Computed values

formula & functional & remark & segregation energy from the same defect in bulk NiSi2 (negative if bound) [eV] \\
\hline
diffusion of the interstitial O along the Σ5 (310)[001] symmetric tilt grain boundary in fluorite NiSi2 & PBEsol & not checked against measurements & -1.59 \\